Computed values

With HSE06-D3(BJ)//r2SCAN+rVV10, we obtain for an inhibitor layer of acetic acid (bound by AcOH + OH* → C2H3O2* + H2O) on amorphous HfO2 with 6.7 OH per nm² (1.19 nm² cell) (remark: r2SCAN+rVV10 missed its lab check on layers' densities and losses; one patch of a glass that a learned potential made) a reaction energy per added molecule (from 0 to 0.8 per nm²) of -0.54 eV, a reaction energy per added molecule (from 0.8 to 1.7 per nm²) of -0.57 eV, a reaction energy per added molecule (from 1.7 to 2.5 per nm²) of -0.59 eV, a reaction energy per added molecule (from 2.5 to 3.3 per nm²) of -0.52 eV, a reaction energy per added molecule (from 3.3 to 4.2 per nm²) of -0.67 eV and a reaction energy per added molecule (from 4.2 to 5 per nm²) of -0.02 eV.